Simulation summary

an O vacancy with 2 Al in place of Hf and Zr beside it near the interface of orthorhombic Hf0.5Zr0.5O2(100) on amorphous SiO2, 0.3 Å into the orthorhombic Hf0.5Zr0.5O2 from interface 1 by hybrid DFT (HSE06) (remark: one site in one model; a hybrid's energy for a metal is a doubtful reference; not checked against measurements) → passivation reaction energy (negative if exothermic) exchanging atoms with fcc Al, hcp Hf and hcp Zr (Fermi level at mid-gap of orthorhombic Hf0.5Zr0.5O2) 4.53 eV
otherwise hydrogen-covered (000-1) face of 4H-SiC with bilayer steps, reaction C2H2(g) → C2H2* (addition to dangling bonds; one C atom bonds to the bare site) at a bare Si atom at a step's edge, H adsorbed on a neighbouring Si atom, 2.62 nm² slab cell by r²SCAN+rVV10 → R(C-Si) in the transition-state geometry, new bond 2.85 angstrom, lower bound on the imaginary mode frequency at the first-order saddle point 164 cm-1
the gas-phase ion-pair formation e⁻ + CHF2Br → CF2Br⁺ + H⁻ + e⁻ by ωB97M-V//ωB97X-D3(BJ) (remark: not checked against measurements) → minimum energy thermochemically required for the reaction at 0 K 11.77 eV
Ga dangling bond (backed by three N) with Si in place of the Ga near the interface of SiO2 on the polar faces of Al0.25Ga0.75N, depth 0.6 Å in Al0.25Ga0.75N from interface 1 between metal-polar (0001) Al0.25Ga0.75N and SiO2 by HISS (remark: one site in one model; one charge is only metastable; the defect moves or rebonds away from this site; the same calculation in HSE06 missed its lab check) → Fermi level position above the Al0.25Ga0.75N VBM where the stable charge state changes between -1 and -2 4.73 eV
rhenium monosilicide (ReSi) in P213, No. 198, at the r2SCAN equilibrium geometry by LAK → average Fermi velocity 3.65 ×10⁵ m/s
Y2MgGe2 in P4/mbm, No. 127, at the r2SCAN equilibrium geometry by DFT (r2SCAN) → average Fermi velocity 5.22 ×10⁵ m/s
gaseous Nb((CH3)3CNH)F4 by ωB97X-D3(BJ) → electric dipole moment 3.91 D
wurtzite BeO in P63mc, interstitial H, in its lowest form at each charge by hybrid DFT (HSE06) (remark: not checked against measurements) → trace of the relaxation volume tensor for q = +1, E_F at the VBM 4.6 Å³, relaxation volume for q = +1, E_F at the CBM 12.6 Å³, slope of defect formation energy vs. (001) biaxial tensile strain, charge state +1, Fermi level at VBM -20 meV/%, dE^f/dε under [100] uniaxial tension, charge state +1, E_F = E_V -8 meV/%
monoclinic HfO2 (P21/c) alloyed with Al and Nb at 6.25% and 6.25% of the metal sites, respectively, fully relaxed, single Hf28Al2Nb2O64 SQS by DFT (LDA) (remark: not checked against measurements) → shortest edge length of the pseudo-cubic unit cell 5.022 angstrom, pseudocubic lattice parameter b_pc, with a_pc ≤ b_pc ≤ c_pc 5.092 angstrom, long-axis lattice parameter of the pseudocubic cell 5.213 angstrom
single Mo adatom on the Cu(111) surface whose outermost layer is one-quarter Ir by r²SCAN+rVV10 (remark: the added element's arrangement is assumed) → nearest-neighbor Cu distance at the saddle point of the minimum-barrier hop 2.31 angstrom, vertical distance above the clean surface's outermost atom at the saddle of the minimum-barrier hop 1.68 angstrom, Bader charge at the transition state of the lowest-barrier hop 0.61 e, absolute Hirshfeld spin moment of the adatom at the saddle point of the easiest hop 3.38 Bohr magnetons
a-InGaZnO (In:Ga:Zn = 1:1:2), Zn atom (bonded to 4 O; 3.69 Å from the defect) at interstitial H (charge -1; as a hydroxyl; nearest metals Ga at 2.4 Å, In at 2.7 Å, In at 2.8 Å, Zn at 3.0 Å and In at 3.0 Å) by DFT (r2SCAN) (remark: such values missed their lab check; a learned potential made the glass; it may ionize in a larger cell; metals trap two of the electrons, and in HSE06 such forms are almost never as stable as charge +1; includes a lasting rearrangement of the glass) → ⁶⁷Zn NQCC (C_Q) 21.8 MHz, EFG asymmetry parameter η 0.83
antipolar orthorhombic (Pbca) HfO2 with Si on 9.38% of the cation sites, stress-free, one quasi-random Hf29Si3O64 cell by DFT-PBEsol (remark: not checked against measurements; the polar phase is strongly distorted) → energy relative to the polar orthorhombic Pca2_1 phase 38.2 meV per formula unit
GeCl⁺ formation from gas-phase GeHCl (e⁻ + GeHCl → GeCl⁺ + H + 2e⁻) by PBE0-D3(BJ)//ωB97X-D3(BJ) (remark: not checked against measurements) → minimum energy thermochemically required for the reaction at 0 K 10.10 eV
amorphous InGaZnO4 with 6.9 OH per nm², adsorbed atomic O, coverage 0.86 per nm² by r²SCAN on r²SCAN+rVV10 geometries (remark: one small patch, and a learned potential made the glass; the surface is metastable, as it has a lower form; a bond of the surface opens) → ΔE_vac (adsorbate-covered minus adsorbate-free surface) 0.17 eV
Ge at the Σ9 (114)[1-10] symmetric tilt grain boundary in bcc Mo, substituting for Mo 1.5 Å from the boundary plane, one solute atom per 0.84 nm² by DFT (r2SCAN) (remark: this method missed its lab check) → solute binding energy relative to a substitutional site in bulk Mo, negative if bound -0.65 eV
InGaZnO4:Zr (R3m, 11.1% substitution on the In site, [Zr] = 1.4×10²¹ cm⁻³), crystal with separate Ga and Zn layers, neutral dopants in a periodic supercell, undoped r2SCAN lattice parameters, without SOC by LAK on r²SCAN geometries (remark: the same calculation in HSE06 missed its lab check) → Fermi level relative to the valence band maximum 3.316 eV, blue shift of the absorption edge 1.349 eV, electron optical effective mass 0.482 m_0, bare plasma energy 1.97 eV